HSE12 gives B11 TiAu (biaxially strained by +2% in the (001) plane) a computed band gap of 0.00 eV.